DFT results

[DFT (PBEsol)] marcasite-type FeSe2 (Pnnm), +3% biaxial strain in the (010) plane: calculated band gap = 0.26 eV; vs experimental value: unstrained FeSe2 (Pnnm): band gap = 0.9 eV
[HSE03] hexagonal CuGeNS (P63mc): calculated band gap = 0.00 eV
[HSE06+BSE] HfZr2O6 (P-31m): binding energy of the lowest direct exciton = 0.602 eV, energy of the lowest bright exciton = 4.648 eV, refractive index at 589 nm with excitons = 2.199
[AM05] tetragonal RbZn4P2As (P4/mmm): calculated band gap = 0.17 eV
[DFT (r2SCAN)] orthorhombic YScN2 (Cmmm): lattice constant a = 4.724 Å, lattice constant b = 14.07 Å, lattice constant c = 4.724 Å, density = 5.136 g/cm³, mean distance to the nearest neighbour = 2.294 Å
[DFT (PBEsol)] orthorhombic NbPt2 (Immm), +1.5% [100]/[001] shear strain (remark: without LO-TO splitting): highest zone-center phonon frequency = 199 cm-1
[hybrid DFT (HSE06)] Ti2W2N3 (I4/mmm): lowest optical phonon at the zone centre (negative if imaginary) = 76.13 cm⁻¹
[MACE-MPA-0 (machine-learned potential)] rhombohedral NbInO2 (R-3m): elastic constant C44 = 31.85 GPa, Poisson's ratio (Hill average) = 0.337, longitudinal speed of sound in a polycrystal = 5.011 km/s, transverse speed of sound in a polycrystal = 2.485 km/s, elastic Debye temperature = 340.3 K
[DFT (r2SCAN)] WMoS3Te (P3m1) (remark: doubtful: it includes the strain energy of another functional's geometry): formation energy = -0.69 eV/atom
[DFT (r2SCAN)] trigonal TiNbNi2Zn2 (P-3m1), uniaxial strain ε = -1% along [1-100] (remark: without LO-TO splitting): highest zone-center phonon frequency = 320 cm-1
[r²SCAN+rVV10] spinel Ni2GeO4, under 4 GPa pressure: net magnetic moment = 0.57 μB/atom
[DFT (PBEsol)] L10 IrMn (P4/mmm), +3.6% [110]/[001] shear strain: net magnetic moment = 0.00 μB/atom